DFT results

DFT-r2SCAN predicts that alpha-aluminum oxide (non-spin-polarized) has a theoretical bandgap energy of 7.14 eV. In the lab, Al2O3 (α, R-3c) shows a band gap of 8.8 eV (direct).
DFT-PBE gives α-NaBH4 in F-43m a theoretical bandgap energy of 6.58 eV.
DFT-HSE06 gives tetragonal SrCaBrClF2 in P4mm a theoretical bandgap energy of 6.69 eV.
DFT-HSE06 gives monoclinic NbI2Br2 in C2/m a theoretical bandgap energy of 0.70 eV.
DFT-HSE06 predicts that orthorhombic KAl(CO3)(OH)2 (potassium aluminum carbonate hydroxide) in Cmcm has a theoretical bandgap energy of 7.40 eV.
DFT-r2SCAN predicts that orthorhombic strontium palladium arsenide (SrPd5As3) in Cmcm has a theoretical bandgap energy of 0.00 eV.
DFT-HSE06 gives tetragonal barium silver copper sulfide (BaAgCuS2) in P4/nmm a theoretical bandgap energy of 1.67 eV.
DFT-r2SCAN gives Li3Mo5N8 in P2/m (no spin) a theoretical bandgap energy of 0.00 eV.
DFT-r2SCAN predicts that rhombohedral lithium barium telluride (Li4BaTe3) in R-3m has a theoretical bandgap energy of 2.43 eV.
DD-r2SCANH with spin-orbit coupling gives cubic cesium tantalum sulfide (Cs3TaS4) in I-43m a theoretical bandgap energy of 4.86 eV.
DFT-HSE06 gives double perovskite Cs2KInF6 a theoretical bandgap energy of 7.73 eV.
DD-r2SCANH with spin-orbit coupling predicts that Rb2AlS2I in Ama2 has a theoretical bandgap energy of 5.86 eV.
G0W0 with spin-orbit coupling gives RhAsS in P213 a theoretical bandgap energy of 1.85 eV. As measured, RhAsS (phase not stated) has a band gap of 1.2 eV.
DFT-HSE06 gives cubic Li4SbF7 in F-43m a theoretical bandgap energy of 5.69 eV.
DFT-r2SCAN predicts that orthorhombic barium calcium manganese oxide (Ba2Ca2Mn3O9) in Imm2 has a theoretical bandgap energy of 1.27 eV.
DFT-HSE06 gives Tl2Ba3O5Br2 in I4/mmm a theoretical bandgap energy of 0.07 eV.
DFT-PBE predicts that tetragonal titanium oxide (Ti4O5) in I4/m has a theoretical bandgap energy of 0.00 eV.
GW (G₀W₀@r2SCAN) predicts that cubic BaSrGaTaO6 in F-43m (start: r²SCAN) has a theoretical bandgap energy of 6.07 eV.
DFT-HSE06 gives rhombohedral TlCd(NO2)3 in R3 a theoretical bandgap energy of 3.86 eV.
HSE06+D3 predicts that monoclinic Nb4O5I10 in P2 has a theoretical bandgap energy of 1.42 eV.
r2SCAN+U predicts that orthorhombic magnesium vanadium oxide (MgV2O4) in Imma has a theoretical bandgap energy of 1.07 eV.
DFT-r2SCAN gives InIr2PS3 in Ima2 a theoretical bandgap energy of 0.83 eV.
r2SCANh predicts that monoclinic scandium oxyfluoride has a theoretical bandgap energy of 6.04 eV.
r2SCAN+rVV10 gives rhombohedral Ba2BiSbO6 in R-3 (non-spin-polarized) a theoretical bandgap energy of 2.34 eV.